Compound & System & Functional & Remark & Transition level above valence band of amorphous InGaZnO4 (+4/+3) [eV] \\
\hline
vacant O site with 2 N occupying 2 adjacent O sites, near the amorphous SiO$_2$/amorphous InGaZnO$_4$ interface & at a depth of 1.6 Å in amorphous SiO$_2$ from interface 1 & TASK & one site in one model; includes a wider rearrangement of the stack; an unsure charge correction; the same calculation in HSE06 missed its lab check & 0.64 \\